Compound; Case; Functional; Remark; Result
amorphous oxide of Ga and Zn in the atomic ratio 1:1; "Zn atom (bonded to 4 O; 3.86 Å from the defect) at an O vacancy (charge 0; the missing O was bonded to 2 Ga and 1 Zn; nearest metals Ga at 1.5 Å, Ga at 1.6 Å, Zn at 2.3 Å, Zn at 3.3 Å and Ga at 3.6 Å)"; r2SCAN meta-GGA; "such values missed their lab check; a learned potential made the glass"; "C_Q (e²qQ/h) of ⁶⁷Zn -19.3 MHz; η (EFG) 0.72"
amorphous oxide of In and Zn in the atomic ratio 1:3; "Zn atom (bonded to 4 O; 3.99 Å from the defect) (the lower in coupling of 2 such) at an O vacancy with one H 3.0 Å away (charge -1; as H on metal; the missing O was bonded to 1 In and 3 Zn; the metals nearest to the vacant site are Zn at 1.4 Å, Zn at 1.5 Å, In at 2.1 Å, Zn at 2.5 Å and Zn at 3.2 Å)"; HSE06 on r²SCAN geometries; "such values missed their lab check; a learned potential made the glass; it may ionize in a larger cell; metals trap two of the electrons, and in HSE06 such forms are almost never as stable as charge +1"; C_Q (e²qQ/h) of ⁶⁷Zn -13.3 MHz